DFT results

We ran r2SCAN+rVV10 on Ir-193 Moessbauer spectrometry of gold iridium iodide (AuIrI4) [C2/c, No. 15] and found that its quadrupole splitting (Ir) is 0.49 mm/s, its field gradient Vzz (Ir) is 3.17 ×10²¹ V/m² and its field gradient's asymmetry (Ir) is 0.21.
We ran DFT (r2SCAN) on Ir-193 Moessbauer spectrometry of La2TaIr3 intermetallic [R-3m, No. 166] and found that its quadrupole splitting (Ir) is 2.92 mm/s, its field gradient Vzz (Ir) is 18.6 ×10²¹ V/m² and its field gradient's asymmetry (Ir) is 0.33.
We ran DFT (r2SCAN) on Ir-193 Moessbauer spectrometry of magnesium iridium germanide (Mg2Ir3Ge) [R-3m, No. 166] and found that its quadrupole splitting (Ir) is -4.04 mm/s, its field gradient Vzz (Ir) is -26.2 ×10²¹ V/m² and its field gradient's asymmetry (Ir) is 0.07.
When Au-197 Moessbauer spectrometry of barium gold germanide (BaAu2Ge) [I-4m2, No. 119] is calculated with DFT (r2SCAN), the quadrupole splitting (Au) is -5.20 mm/s, the field gradient Vzz (Au) is -47.3 ×10²¹ V/m² and the field gradient's asymmetry (Au) is 0.47.
We ran DFT (r2SCAN) on Au-197 Moessbauer spectrometry of YAuGa6 intermetallic [P4/mmm, No. 123] and found that its quadrupole splitting (Au) is 1.08 mm/s, its field gradient Vzz (Au) is 10.2 ×10²¹ V/m² and its field gradient's asymmetry (Au) is 0.00.
We ran DFT (r2SCAN) on Ir-193 Moessbauer spectrometry of FeNiRhIr intermetallic [Pmm2, No. 25] and found that its quadrupole splitting (Ir) is 1.57 mm/s, its field gradient Vzz (Ir) is 9.95 ×10²¹ V/m² and its field gradient's asymmetry (Ir) is 0.38.
We ran DFT (r2SCAN) on Au-197 Moessbauer spectrometry of La2Au2In intermetallic [P4/mbm, No. 127] and found that its quadrupole splitting (Au) is 2.82 mm/s, its field gradient Vzz (Au) is 26.6 ×10²¹ V/m² and its field gradient's asymmetry (Au) is 0.03.
We ran DFT (r2SCAN) on Ir-193 Moessbauer spectrometry of Zr4Rh5Ir intermetallic [C2/m, No. 12] and found that its quadrupole splitting (Ir) is 4.20 mm/s, its field gradient Vzz (Ir) is 23.7 ×10²¹ V/m² and its field gradient's asymmetry (Ir) is 0.99.
When Au-197 Moessbauer spectrometry of Sr2AuGeSi2 [Fmmm, No. 69] is calculated with DFT (r2SCAN), the quadrupole splitting (Au) is 3.90 mm/s, the field gradient Vzz (Au) is 35.9 ×10²¹ V/m² and the field gradient's asymmetry (Au) is 0.37.
When Au-197 Moessbauer spectrometry of Sr8Au2Zn intermetallic [C2/m, No. 12] is calculated with DFT (r2SCAN), the quadrupole splitting (Au) is 0.05 mm/s, the field gradient Vzz (Au) is 0.43 ×10²¹ V/m² and the field gradient's asymmetry (Au) is 0.06.
We ran DFT (r2SCAN) on Au-197 Moessbauer spectrometry of La2AuGa4Al3 intermetallic [P-4m2, No. 115] and found that its quadrupole splitting (Au) is -1.31 mm/s, its field gradient Vzz (Au) is -12.4 ×10²¹ V/m² and its field gradient's asymmetry (Au) is 0.00.
We ran r2SCAN+rVV10 on Au-197 Moessbauer spectrometry of mercury gold chloride (HgAu2Cl8) [C2/c, No. 15] and found that its quadrupole splitting (Au) is -0.38 mm/s, its field gradient Vzz (Au) is -3.22 ×10²¹ V/m² and its field gradient's asymmetry (Au) is 0.90.
We ran DFT (r2SCAN) on the 197Au Mössbauer spectrum of Ba2Ag6AuZn [C2/m] and found that its quadrupole splitting (Au) is -3.14 mm/s, its field gradient Vzz (Au) is -29.4 ×10²¹ V/m² and its field gradient's asymmetry (Au) is 0.23.
We ran r2SCAN+rVV10 on Au-197 Moessbauer spectrometry of strontium gold arsenide (Sr2AuAs2) [C2/m, No. 12] and found that its quadrupole splitting (Au) is 4.77 mm/s, its field gradient Vzz (Au) is 44.5 ×10²¹ V/m² and its field gradient's asymmetry (Au) is 0.25.
We ran DFT (r2SCAN) on Ir-193 Moessbauer spectrometry of Ta2Nb5Ir intermetallic [I4/mmm, No. 139] and found that its quadrupole splitting (Ir) is 1.39 mm/s, its field gradient Vzz (Ir) is 9.00 ×10²¹ V/m² and its field gradient's asymmetry (Ir) is 0.00.
We ran DFT (r2SCAN) on the 193Ir Mössbauer spectrum of CoIrCuGe [F-43m] and found that its quadrupole splitting (Ir) is 0.19 mm/s, its field gradient Vzz (Ir) is 1.24 ×10²¹ V/m² and its field gradient's asymmetry (Ir) is 0.00.
When the 197Au Mössbauer spectrum of LaAuIn4 [Cmcm] is calculated with DFT (r2SCAN), the quadrupole splitting (Au) is 0.26 mm/s, the field gradient Vzz (Au) is 2.35 ×10²¹ V/m² and the field gradient's asymmetry (Au) is 0.43.
When Ir-193 Moessbauer spectrometry of Ag3IrI2Cl6 [C2/m, No. 12] is calculated with r2SCAN+rVV10, the quadrupole splitting (Ir) is 1.10 mm/s, the field gradient Vzz (Ir) is 6.79 ×10²¹ V/m² and the field gradient's asymmetry (Ir) is 0.56.
When Ir-193 Moessbauer spectrometry of YIr2Al5 intermetallic [Immm, No. 71] is calculated with DFT (r2SCAN), the quadrupole splitting (Ir) is 1.21 mm/s, the field gradient Vzz (Ir) is 7.10 ×10²¹ V/m² and the field gradient's asymmetry (Ir) is 0.82.
We ran DFT (r2SCAN) on Au-197 Moessbauer spectrometry of La6CuAu intermetallic [I4/mmm, No. 139] and found that its quadrupole splitting (Au) is -0.62 mm/s, its field gradient Vzz (Au) is -5.82 ×10²¹ V/m² and its field gradient's asymmetry (Au) is 0.00.
We ran DFT (r2SCAN) on Ir-193 Moessbauer spectrometry of Hf4IrCu3 intermetallic [Pmmm, No. 47] and found that its quadrupole splitting (Ir) is 1.88 mm/s, its field gradient Vzz (Ir) is 12.1 ×10²¹ V/m² and its field gradient's asymmetry (Ir) is 0.15.
We ran DFT (r2SCAN) on Ir-193 Moessbauer spectrometry of yttrium ruthenium iridium silicide (YRuIrSi2) [I-4m2, No. 119] and found that its quadrupole splitting (Ir) is 1.65 mm/s, its field gradient Vzz (Ir) is 10.7 ×10²¹ V/m² and its field gradient's asymmetry (Ir) is 0.00.
We ran r2SCAN+rVV10 on Au-197 Moessbauer spectrometry of cesium gold uranium sulfide (CsAuUS3) [Cmcm, No. 63] and found that its quadrupole splitting (Au) is -1.91 mm/s, its field gradient Vzz (Au) is -17.9 ×10²¹ V/m² and its field gradient's asymmetry (Au) is 0.13.
We ran DFT (r2SCAN) on the 193Ir Mössbauer spectrum of Zr3NiIr2Ga2Al [Amm2] and found that its quadrupole splitting (Ir) is 6.56 mm/s, its field gradient Vzz (Ir) is 42.4 ×10²¹ V/m² and its field gradient's asymmetry (Ir) is 0.15.
When Ir-193 Moessbauer spectrometry of neodymium iridium silicide (NdIrSi3) [I4mm, No. 107] is calculated with DFT (r2SCAN), the quadrupole splitting (Ir) is -1.56 mm/s, the field gradient Vzz (Ir) is -10.1 ×10²¹ V/m² and the field gradient's asymmetry (Ir) is 0.00.
We ran r2SCAN+rVV10 on Au-197 Moessbauer spectrometry of francium cadmium gold sulfide (FrCdAuS2) [Cmme, No. 67] and found that its quadrupole splitting (Au) is -5.82 mm/s, its field gradient Vzz (Au) is -53.5 ×10²¹ V/m² and its field gradient's asymmetry (Au) is 0.40.
We ran DFT (r2SCAN) on Au-197 Moessbauer spectrometry of ZrCuAu2Zn2 intermetallic [P-3m1, No. 164] and found that its quadrupole splitting (Au) is 1.85 mm/s, its field gradient Vzz (Au) is 17.4 ×10²¹ V/m² and its field gradient's asymmetry (Au) is 0.00.
We ran r2SCAN+rVV10 on Ir-193 Moessbauer spectrometry of strontium iridium carbide (Sr2IrC) [Immm, No. 71] and found that its quadrupole splitting (Ir) is -13.80 mm/s, its field gradient Vzz (Ir) is -89.5 ×10²¹ V/m² and its field gradient's asymmetry (Ir) is 0.01.
When the 197Au Mössbauer spectrum of Sr2Pd3AuBi4 [P-4m2] is calculated with r2SCAN+rVV10, the quadrupole splitting (Au) is -0.14 mm/s, the field gradient Vzz (Au) is -1.31 ×10²¹ V/m² and the field gradient's asymmetry (Au) is 0.00.
When the 197Au Mössbauer spectrum of Nb3AuC2 [P63/mmc] is calculated with DFT (r2SCAN), the quadrupole splitting (Au) is -3.24 mm/s, the field gradient Vzz (Au) is -30.5 ×10²¹ V/m² and the field gradient's asymmetry (Au) is 0.00.
We ran DFT (r2SCAN) on Au-197 Moessbauer spectrometry of Gd2YMg3AgAu2 [Amm2, No. 38] and found that its quadrupole splitting (Au) is 2.16 mm/s, its field gradient Vzz (Au) is 20.3 ×10²¹ V/m² and its field gradient's asymmetry (Au) is 0.07.
When Ir-193 Moessbauer spectrometry of HfNbIr2 intermetallic [P4/mmm, No. 123] is calculated with DFT (r2SCAN), the quadrupole splitting (Ir) is 0.29 mm/s, the field gradient Vzz (Ir) is 1.88 ×10²¹ V/m² and the field gradient's asymmetry (Ir) is 0.00.